Simulation summary

clean W(110) compared with amorphous Al2O3 with an OH density of 7.2 nm⁻², initial uptake of tetrakis(dimethylamido)hafnium after the inhibitor acetic acid (100 Pa; a layer with a one-molecule gap in each cell wherever it stays), at 10 Pa precursor
functional: transition-state theory on r2SCAN+rVV10 (no better than guessing on published processes)
remark: this method missed its lab check on sticking probabilities; first steps on ideal surfaces, not a film's selectivity; one patch of a glass that a learned potential made; the limits are for a further step that takes 1 s or no time; the slab has a lower form; this approach missed its lab check on selectivity; uptake on Al2O3 may be too low; uptake on W(110) is rough
lower bound on log10(r_uptake on W(110) / r_uptake on Al2O3) at 350 °C: -7.0
upper limit of log10 of the uptake rate on W(110) over that on Al2O3 at 350 °C: -5.2